When interstitial H near the interface of amorphous La2O3 on amorphous SiO2 (3.1 Å into the amorphous La2O3 from interface 1, bonded to 1 La + 1 O at charge +1, bonded to 3 La at charge -1) is calculated with HSE (remark: one site in one model; a metastable level; the H stays a proton, with its electrons on the stack's own atoms; this method missed its lab check), the transition level above valence band of amorphous La2O3 (+1/0) is 4.05 eV, the transition level below conduction band of amorphous La2O3 (+1/0) is 0.68 eV, the transition level above valence band of amorphous SiO2 (+1/0) is 6.15 eV, the transition level below conduction band of amorphous SiO2 (+1/0) is 1.32 eV, the transition level above valence band of amorphous La2O3 (0/-1) is 2.62 eV and the transition level below conduction band of amorphous La2O3 (0/-1) is 2.11 eV.
We ran r²SCAN on an O vacancy near the interface of amorphous La2O3 on amorphous HfO2 (0.5 Å into the amorphous HfO2 from interface 1, at a site bonded to 2 Hf + 2 La) (remark: one site in one model; the glass itself may hold the carrier; a lower structure may be missing; the same calculation in HSE06 missed its lab check) and found that its transition level above valence band of amorphous La2O3 (+2/+1) is 2.86 eV.